DFT results

| compound | space group | case | functional | result |
|---|---|---|---|---|
| HgLa₂S₄ | C2/m, monoclinic | - | Boltzmann equation in r2SCAN | r2SCAN BTE coherent share of κ_lat at 300 K 5.08 %; lattice thermal conductivity anisotropy ratio κ_max/κ_min at 300 K (BTE, r2SCAN) 1.67; 300 K lattice thermal conductivity (LTC) in the lowest-κ direction from r2SCAN Boltzmann transport calculations 1.92 W m-1 K-1; mean relative phonon linewidth at 300 K (BTE, r2SCAN) 2.14 %; average κ_L at 300 K (BTE, r2SCAN) 2.72 W m-1 K-1 |
| (101̄) TaZnO₃ surface | P1̄, triclinic | - | r2SCAN | surface energy 0.62 J m⁻² |
| CuLu₃O₆ | P1̄, triclinic | - | Boltzmann equation in r2SCAN+U | proportion of κ_lat due to intermode phonon tunnelling at 300 K (Boltzmann transport, r²SCAN+U) 4.00 %; average frequency-normalised phonon broadening at 300 K from r2SCAN+U Boltzmann transport calculations 2.70 %; isotropically averaged lattice contribution to the thermal conductivity at 300 K (DFT+U, r2SCAN functional) 7.70 W m-1 K-1 |
| Ca2Zn7Ga | P-4m2 | - | r2SCAN | bulk elastic modulus 62 GPa |
| Na2PdO2 | Immm | - | r2SCAN's bands fitted to HSE06's (with spin-orbit coupling) | E_CBM − E_VBM of the bands used (HSE06+SOC) 3.11 eV |
| CaY6Te8 | Fm-3m | - | r2SCAN+rVV10, harmonic | frequency of the lowest-lying optic mode at the Brillouin-zone centre (r²SCAN, imaginary taken as negative) 47 cm⁻¹; highest Γ-point phonon frequency without LO-TO splitting (r2SCAN) 195 cm⁻¹; lowest phonon frequency at cell-doubling wave vectors from r2SCAN (negative values denote imaginary modes) 40 cm⁻¹; r2SCAN most negative phonon frequency (0 if no imaginary modes) 0 cm⁻¹; maximum phonon frequency (r2SCAN) 196 cm⁻¹; mean phonon wavenumber at the r²SCAN level 116 cm⁻¹ |
| Co₂YSi₂ | I4/mmm, tetragonal | - | r2SCAN+rVV10 | mean imaginary relative permittivity ε″ due to interband transitions in the 800–2500 nm range 30.9; mean absorption cross section per unit volume of a small sphere in water at wavelengths from 700 to 1350 nm 7.1 μm² per μm³; mean absorption cross section per unit volume of a small sphere in water at wavelengths from 400 to 700 nm 17.9 μm² per μm³ |
| Ca₁₀As₄O₃ | I4/mmm, tetragonal | - | r2SCAN+rVV10 | formation energy per atom -1.89 eV per atom |
| LiY4Al3 | Im-3m | - | r2SCAN | formation energy per atom -0.37 eV per atom |
| MgCu₂SiTeS₃ | Cm, monoclinic | - | r2SCAN | lattice thermal conductivity along the a axis at 300 K from the Boltzmann transport equation with r2SCAN 4.70 W m-1 K-1; r2SCAN lattice thermal conductivity κ_L in the b direction at 300 K from the phonon Boltzmann equation 4.69 W m-1 K-1; κ_L along c at 300 K (r2SCAN-BTE) 4.41 W m-1 K-1; MFP below which phonons contribute 50% of κ_lat at 300 K (r²SCAN, BTE) 110.8 nm; isotope-pure κ_ph at T = 300 K, averaged over directions (BTE, r2SCAN) 4.52 W m-1 K-1; r2SCAN four-phonon scattering fraction for heat-carrying modes at 300 K 12.7 % |
| PbAg₃F₆ | Cmmm, orthorhombic | - | r2SCAN | V/N 17.1 Å³/atom |
| Bi2CuFeO6 | R3 | - | r2SCANh | calculated E_gap 1.14 eV |
| Nb₃ScC₄ | Pm3̄m, cubic | - | r2SCAN | charge-current spin polarization P_j (majority spin positive) 0.00 %; lowest plasma frequency ω_p along any direction 5.77 eV; intraband plasma frequency maximised over crystal directions 5.77 eV; resistivity–MFP product 10.7 10⁻¹⁶ Ω m²; best-axis resistivity scaling figure of merit ρ_0 × λ 10.7 10⁻¹⁶ Ω m²; highest ρλ among the transport axes 10.7 10⁻¹⁶ Ω m² |
| VTa₅ | Cmmm, orthorhombic | - | r2SCAN | width of the spectral range with hyperbolic behavior 0.00 eV; C* value in CIELAB colour space 2; L* 74.2; a* 2; b* component in CIE L*a*b* color space 0.0; minimum plasma energy over polarizations 4.93 eV |
| Zr3Zn2O | P4132 | (100) surface | r2SCAN | E_vac − E_F 3.62 eV |
| InZr₂Sc | P4/mmm, tetragonal | - | r2SCAN | bulk elastic modulus 85 GPa |